DFT results

When a free-standing rock-salt (Fm-3m) MgO(100) slab with 7 cation layers (3x3 cell, bare film, Ba-doped at 1 Mg sites, cell area 79 Å², dopants in the 2nd cation layer) is calculated with r2SCAN+rVV10 (remark: not checked against measurements), the mean change on doping in the bond vectors of cation layer 7, counted from the face near the dopants is 0.00 Å.